Calculated properties

r2SCAN with half a core hole predicts that an O atom (neighbours Ga at 1.82 Å (which has 4 O), Zn at 2.04 Å (4 O), In at 2.14 Å (6 O), Zn at 2.24 Å (4 O)) in a-InGaZnO4 obtained at a quenching rate of 3 K ps⁻¹ (defect-free, melt-quenched sample 3, broadened by 1 eV, energy scale aligned to the experimental peak of ZnO) (remark: not checked against measurements; a learned potential made the glass) has an O K-edge absorption cross section at the 1st of 2 peaks of 1.35 Mb and a σ_peak (O K-edge, 2nd of 2 peaks) of 0.64 Mb.

LAK with a full core hole on r2SCAN geometries predicts that an O atom (neighbours Ga at 1.88 Å (which has 4 O), Ga at 1.93 Å (5 O), Zn at 1.93 Å (4 O)) in a-InGaZnO (In:Ga:Zn = 1:3:2) (defect-free, melt-quenched sample 1, broadened by 1 eV, energy scale aligned to the experimental peak of ZnO) (remark: not checked against measurements; a learned potential made the glass) has a cross-section at the top of the only O K-edge NEXAFS peak of 1.40 Mb.

r2SCAN with a full core hole gives an O atom (neighbours In at 2.11 Å (which has 5 O), In at 2.12 Å (6 O), In at 2.21 Å (5 O), In at 2.32 Å (6 O)) in amorphous In-Ga-Zn oxide (In:Ga:Zn = 2:1:1) (defect-free, quenched sample 4, 1 eV broadening, energy scale calibrated to ZnO's measured peak) (remark: not checked against measurements; a learned potential made the glass) an O K-edge absorption cross section at the 1st of 3 peaks of 1.05 Mb, a σ_peak (O K-edge, 2nd of 3 peaks) of 0.68 Mb and a maximum cross-section of the 3rd of 3 peaks in the O K-edge absorption spectrum of 0.74 Mb.

LAK with a full core hole on r2SCAN geometries gives an O atom (neighbours Ga at 1.84 Å (which has 4 O), Zn at 1.97 Å (4 O), In at 2.21 Å (6 O)) in a-InGaZnO (In:Ga:Zn = 3:1:1) (defect-free, melt-quenched sample 3, broadened by 1 eV, energy scale aligned to the experimental peak of ZnO) (remark: not checked against measurements; a learned potential made the glass) an O K-edge absorption cross section at the 1st of 4 peaks of 1.00 Mb, a σ_peak (O K-edge, 2nd of 4 peaks) of 0.72 Mb, a maximum cross-section of the 3rd of 4 peaks in the O K-edge absorption spectrum of 0.71 Mb and a maximum cross-section of the 4th of 4 peaks in the O K-edge absorption spectrum of 0.62 Mb.

LAK with a full core hole on r2SCAN geometries gives an O atom (neighbours In at 1.99 Å (which has 5 O), In at 2.06 Å (5 O), In at 2.17 Å (6 O)) in a-InGaO (In:Ga = 3:1) (defect-free, melt-quenched sample 4, broadened by 1 eV, energy scale aligned to the experimental peak of ZnO) (remark: not checked against measurements; a learned potential made the glass) an O K-edge absorption cross section at the 1st of 2 peaks of 0.85 Mb and a σ_peak (O K-edge, 2nd of 2 peaks) of 0.84 Mb.

r2SCAN with a full core hole predicts that an O atom (neighbours Ga at 1.87 Å (which has 5 O), Ga at 1.89 Å (5 O), Ga at 1.89 Å (4 O); 2.71 Å from the defect) at an O vacancy (charge +2; the missing O was bonded to 3 Ga; nearest metals Ga at 1.9 Å, Ga at 2.1 Å, Ga at 2.3 Å, Ga at 3.0 Å and Ga at 3.1 Å) in Ga2O3 (amorphous) (1 eV broadening, energies calibrated against the measured ZnO peak) (remark: not checked against measurements; a learned potential made the glass; includes a lasting rearrangement of the glass) has an O K-edge absorption cross section at the 1st of 3 peaks of 1.06 Mb, a σ_peak (O K-edge, 2nd of 3 peaks) of 0.92 Mb and a maximum cross-section of the 3rd of 3 peaks in the O K-edge absorption spectrum of 0.70 Mb.

r2SCAN with half a core hole predicts that an O atom (neighbours Ga at 1.81 Å (which has 4 O), In at 2.18 Å (6 O), In at 2.20 Å (5 O); 2.52 Å from the defect) at an O vacancy (charge +2; the missing O was bonded to 3 In and 1 Ga; nearest metals In at 2.2 Å, Ga at 2.2 Å, In at 2.4 Å, In at 2.7 Å and Zn at 3.0 Å) in a-InGaZnO (In:Ga:Zn = 4:1:1) (1 eV broadening, energies calibrated against the measured ZnO peak) (remark: not checked against measurements; a learned potential made the glass; includes a lasting rearrangement of the glass) has an O K-edge absorption cross section at the 1st of 3 peaks of 0.95 Mb, a σ_peak (O K-edge, 2nd of 3 peaks) of 1.11 Mb and a maximum cross-section of the 3rd of 3 peaks in the O K-edge absorption spectrum of 0.40 Mb.

r2SCAN with half a core hole predicts that an O atom (neighbours Ga at 1.79 Å (which has 4 O), Zn at 1.89 Å (4 O), Zn at 1.97 Å (5 O)) in a-InGaZnO (In:Ga:Zn = 1:3:6) (defect-free, melt-quenched sample 2, broadened by 1 eV, energy scale aligned to the experimental peak of ZnO) (remark: not checked against measurements; a learned potential made the glass) has an O K-edge absorption cross section at the 1st of 2 peaks of 1.43 Mb and a σ_peak (O K-edge, 2nd of 2 peaks) of 0.58 Mb.

LAK with a full core hole on r2SCAN geometries predicts that an O atom (neighbours Ga at 1.88 Å (which has 4 O), Zn at 2.02 Å (4 O), In at 2.15 Å (6 O), Zn at 2.19 Å (5 O)) in a-InGaZnO (In:Ga:Zn = 5:1:6) (defect-free, melt-quenched sample 2, broadened by 1 eV, energy scale aligned to the experimental peak of ZnO) (remark: not checked against measurements; a learned potential made the glass) has an O K-edge absorption cross section at the 1st of 2 peaks of 1.13 Mb and a σ_peak (O K-edge, 2nd of 2 peaks) of 0.86 Mb.

r2SCAN with a full core hole gives an O atom (neighbours Zn at 1.92 Å (which has 4 O), Zn at 2.01 Å (5 O), In at 2.06 Å (4 O), Zn at 2.07 Å (5 O)) in a-InGaZnO (In:Ga:Zn = 2:1:2) (defect-free, melt-quenched sample 1, broadened by 1 eV, energy scale aligned to the experimental peak of ZnO) (remark: not checked against measurements; a learned potential made the glass) an O K-edge absorption cross section at the 1st of 4 peaks of 1.20 Mb, a σ_peak (O K-edge, 2nd of 4 peaks) of 1.13 Mb, a maximum cross-section of the 3rd of 4 peaks in the O K-edge absorption spectrum of 0.39 Mb and a maximum cross-section of the 4th of 4 peaks in the O K-edge absorption spectrum of 0.39 Mb.

LAK with a full core hole on r2SCAN geometries predicts that an O atom (of a hydroxyl; neighbours Zn at 2.13 Å (which has 5 O), In at 2.20 Å (6 O), In at 2.28 Å (5 O); H at 1.003 Å; 1.0 Å from the defect) at interstitial H (charge +1; as a hydroxyl; nearest metals Zn at 2.4 Å, In at 2.6 Å, Ga at 2.6 Å, In at 2.7 Å and In at 2.8 Å) in a-InGaZnO (In:Ga:Zn = 10:1:1) (1 eV broadening, energies calibrated against the measured ZnO peak) (remark: not checked against measurements; a learned potential made the glass) has an O K-edge absorption cross section at the 1st of 2 peaks of 0.92 Mb and a σ_peak (O K-edge, 2nd of 2 peaks) of 1.47 Mb.

LAK with a full core hole on r2SCAN geometries predicts that an O atom (neighbours Zn at 1.92 Å (which has 5 O), In at 2.07 Å (5 O), In at 2.10 Å (6 O)) in amorphous In-Ga-Zn oxide (In:Ga:Zn = 3:1:2) (defect-free, quenched sample 1, 1 eV broadening, energy scale calibrated to ZnO's measured peak) (remark: not checked against measurements; a learned potential made the glass) has an O K-edge absorption cross section at the 1st of 4 peaks of 0.73 Mb, a σ_peak (O K-edge, 2nd of 4 peaks) of 0.81 Mb, a maximum cross-section of the 3rd of 4 peaks in the O K-edge absorption spectrum of 0.39 Mb and a maximum cross-section of the 4th of 4 peaks in the O K-edge absorption spectrum of 0.49 Mb.

r2SCAN with half a core hole predicts that an O atom (of a hydroxyl; neighbours Zn at 1.97 Å (which has 4 O), In at 2.15 Å (5 O), Zn at 2.24 Å (4 O); H at 1.005 Å; 1.0 Å from the defect) at interstitial H (charge +1; as a hydroxyl; nearest metals Zn at 2.4 Å, In at 2.5 Å, Zn at 2.6 Å, In at 2.7 Å and Ga at 3.0 Å) in amorphous In-Ga-Zn oxide (In:Ga:Zn = 4:2:3) (1 eV broadening, energy scale calibrated to ZnO's measured peak) (remark: not checked against measurements; a learned potential made the glass) has an O K-edge absorption cross section at the 1st of 2 peaks of 0.79 Mb and a σ_peak (O K-edge, 2nd of 2 peaks) of 1.24 Mb.

LAK with a full core hole on r2SCAN geometries gives an O atom (neighbours Ga at 1.84 Å (which has 4 O), In at 2.15 Å (5 O), In at 2.18 Å (6 O)) in a-InGaO (In:Ga = 1:1) (defect-free, melt-quenched sample 3, broadened by 1 eV, energy scale aligned to the experimental peak of ZnO) (remark: not checked against measurements; a learned potential made the glass) an O K-edge absorption cross section at the 1st of 3 peaks of 0.94 Mb, a σ_peak (O K-edge, 2nd of 3 peaks) of 0.76 Mb and a maximum cross-section of the 3rd of 3 peaks in the O K-edge absorption spectrum of 0.74 Mb.

r2SCAN with half a core hole predicts that an O atom (neighbours Ga at 1.83 Å (which has 4 O), In at 2.03 Å (5 O), In at 2.15 Å (6 O)) in amorphous In-Ga-Zn oxide (In:Ga:Zn = 5:1:3) (defect-free, quenched sample 3, 1 eV broadening, energy scale calibrated to ZnO's measured peak) (remark: not checked against measurements; a learned potential made the glass) has an O K-edge absorption cross section at the 1st of 4 peaks of 0.82 Mb, a σ_peak (O K-edge, 2nd of 4 peaks) of 0.87 Mb, a maximum cross-section of the 3rd of 4 peaks in the O K-edge absorption spectrum of 0.85 Mb and a maximum cross-section of the 4th of 4 peaks in the O K-edge absorption spectrum of 0.45 Mb.